With PBE0-D3(BJ) on r2SCAN+rVV10 geometries, we obtain for the reaction Si-O + HF → Si-F + H-O of one molecule with one Si-O bond in PSG with a 1:8 P:Si atomic ratio (modeled as Si32P4O74) (at one 1.61 Å bond picked as typical, with the attacked Si bonded to 4 O, and the leaving O to 2 Si at an angle of 162° to the bond) (remark: not checked against measurements; the glass is a bond-switching model) an insertion energy of the intact molecule from the gas phase to a site beside the bond in the empty glass of -0.63 eV.
Calculations on a C atom (bonded to 3 H and C; 3.1 Å above the adsorbate-free surface's top heavy atom) of intact adsorbed Ru(EtCp)2 on bare (0001) surface of α-Al2O3 (coverage 0.73 per nm²) with HSE06 ΔSCF on r2SCAN+rVV10 geometries (remark: its lab check passed, but had no case like this) yield an E_B(C 1s) (adsorbate-free surface E_vac = 0, calibrated to one experimental line) of 290.27 eV.
Calculations on a bilayer of α-In2Se3 (fourfold side down) on α-In2Se3 (fourfold side up) in AcBbA AbBcA stacking (under a vertical pressure of 4 GPa, sites lettered from the bottom, anions in capitals) with rev-vdW-DF2 (remark: not checked against measurements; a layer's own planes slip at some shifts, so it may keep its form only by symmetry; sensitive to the choice of valence shells) yield an energy (enthalpy) relative to AcBbA BcCaB stacking of 367.02 meV per unit cell and a vertical separation between the closest atomic planes of neighboring layers of 3.336 Å.
Calculations on gaseous HfCl3(OPh) with PBE0-D3(BJ) yield an electric dipole moment of 2.55 D, a HOMO energy level of -7.20 eV, a calculated frontier orbital energy gap of 5.66 eV, a zero-point correction of 258.2 kJ mol⁻¹, a standard molar entropy at 298 K of 496 J/(mol K) and a harmonic wavenumber of the most intense infrared absorption of 1320 cm^-1.
With r2SCAN-D4//ωB97X-D3(BJ), we obtain for the gas-phase dissociative electron attachment e⁻ + MeNO2 → CH2NO2⁻ + H (parent molecule: nitromethane) (remark: not checked against measurements) a thermochemical reaction threshold ΔE(0 K) of 1.75 eV.
Calculations on B interstitial at the (111) intrinsic stacking fault in ruthenium (Fm-3m) with r2SCAN (VASP) yield a QTAIM charge of B at the energetically most favorable site in the fault of 0.0 e, a minimum B–Ru separation for the most stable site within the fault of 2.004 Å, a net atomic charge of B from Bader analysis, far from the fault of 0.0 e, a shortest B–Ru bond length far from the fault of 2.050 Å and a relaxation volume Ω_rel in the bulk-like region distant from the fault of 8.6 Å³.
Calculations on the ruthenium interstitial (Ru(i)) in cubic calcium fluoride with r²SCAN (remark: the spin is unsure; a lower state may be missing) yield a number of unpaired electrons (q = -3) of 1, a number of unpaired electrons (q = -4) of 0.0, a Ru site-projected magnetic moment inside the PAW augmentation sphere, defect charge +3 of 0.86 μ_B, a Ru site-projected magnetic moment inside the PAW augmentation sphere, defect charge +2 of 1.77 μ_B, a Ru site-projected magnetic moment inside the PAW augmentation sphere, defect charge +1 of 2.72 μ_B and a Ru site-projected magnetic moment inside the PAW augmentation sphere, defect charge 0 of 1.88 μ_B.
Calculations on an O atom (neighbours Ga at 1.84 Å (which has 3 O), Ga at 1.84 Å (4 O), In at 2.27 Å (5 O); 2.92 Å from the defect) at an O vacancy (charge +1; the missing O was bonded to 1 In, 2 Ga and 1 Zn; nearest metals Ga at 2.0 Å, In at 2.4 Å, Ga at 2.5 Å, Ga at 2.8 Å and Zn at 2.9 Å) in a-InGaZnO4 with r²SCAN (remark: a learned potential made the glass; it may ionize in a larger cell; this form is never the stable one in HSE06) yield a s contribution to the local spin moment in the PAW sphere of 0.007 electrons and a p-orbital spin population in the atom's PAW sphere of 0.047 electrons.
With B3LYP-D4/C-PCM, we obtain for the first transition state in the aqueous cleavage of the Si-C bond of Si(OH)3-CH2OH (a cluster model of a low-k film, as made or after a plasma) by F⁻ (3 further explicit waters, etchant at 1 mol/L, associative path; at this point: Si-F forms) a Si(central)–C(leaving) bond length of 1.891 Å, an imaginary-mode frequency ν_i (magnitude) of 144 cm^-1, an interatomic distance r(Si-F) for the developing bond of 2.150 Å and an angle of the bond being formed to the leaving-group bond of 85 deg.
With HISS, we obtain for a Si dangling bond (backed by two Si and one O) with P in place of the Si near the interface of La-doped HfO2/SiO2 on Si(001) (0.4 Å into the Si from interface 4, the lower (001) face of Si against SiO2) (remark: one site in one model; not checked against measurements) a passivation reaction energy (negative if exothermic) exchanging atoms with black P and Si (Fermi level at mid-gap of Si) of -0.26 eV.
With optB88-vdW//rev-vdW-DF2, we obtain for the reaction Ni(tmeda)Cl2(g) + 3 SiH3N(CH3)2(g) → NiSi2(s) + tmeda(g) + 3 HN(CH3)2(g) + SiCl2(g) + 3 H2(g) (tmeda: tetramethylethylenediamine) (remark: this method missed its lab check, putting depositions too far uphill) an electronic energy of reaction of 0.37 eV, a ΔG_rxn (200 °C, each gas at 1 bar) of -2.21 eV, a ΔG_rxn (300 °C, each gas at 1 bar) of -2.73 eV and a ΔG_rxn (400 °C, each gas at 1 bar) of -3.24 eV.
With r2SCAN+rVV10, we obtain for a C atom (in C2H5O3Zn; bonded to 3 H and C) of the adsorbed product of the step O-ZnEt* + O3 → O-Zn(OOOEt)* (earlier: ZnEt2 binds at O-H and loses Et as C2H6) on hydroxylated wurtzite ZnO(0001), with 5.6 bridging OH per nm² (coverage 0.92 per nm²) (remark: the slab has an unscreened polarization field; the product may have lower forms) a minimum bond distance r_min(C–H) of 1.09 Å, a longest C–H bond of 1.10 Å, a C–C bond length of 1.51 Å and a height relative to the topmost heavy atom of the surface before adsorption of 1.8 Å.
Calculations on the reaction O-SiHCl2* + NH3 → O-SiHCl(NH2)* + HCl (co-reactant's ligand exchange; following O-H* + SiHCl3 → O-SiHCl2* + HCl; the grafted Si is bonded to one O of the surface) on α-cristobalite SiO2(101) with 4.9 single silanols per nm² (1.63 nm² cell) with transition-state theory on HSE06-D3(BJ)//r2SCAN+rVV10 (remark: r2SCAN+rVV10 missed its lab check on barriers; the products lie above the transition state) yield a log10[k(300 °C)/s⁻¹], starting from the adsorbed state of 8.0 and a log10[k(400 °C)/s⁻¹], starting from the adsorbed state of 8.6.
With RPBE//rev-vdW-DF2, we obtain for Zr4Al3 (P6/mmm) (remark: not checked against measurements) a temperature-dependent free energy of formation evaluated at 200 °C in the harmonic approximation of -0.433 eV/atom, a temperature-dependent free energy of formation evaluated at 300 °C in the harmonic approximation of -0.427 eV/atom and a temperature-dependent free energy of formation evaluated at 400 °C in the harmonic approximation of -0.421 eV/atom.
Calculations on the reaction Al(N(CH3)2)F2* → Al(N(CH3)2)F* + F* on Al-terminated Al3Ti(110) with harmonic transition-state theory on RPBE//rev-vdW-DF2 yield a 200 °C forward rate constant, log10(k/s⁻¹) of 7.2, a 300 °C forward rate constant, log10(k/s⁻¹) of 8.3, a 400 °C forward rate constant, log10(k/s⁻¹) of 9.0, a log10 of the backward rate constant in site⁻¹ s⁻¹ at 300 °C and unit coverages of 11.7 and a log10 of the probability of reaction per surface impingement from the gas at 300 °C of 0.0.
With PBE0-D3(BJ)//ωB97X-D3(BJ), we obtain for dissociative attachment (e + Ga(OH) → OH⁻ + Ga, gas phase) (remark: not checked against measurements) a thermochemical reaction threshold ΔE(0 K) of 2.96 eV.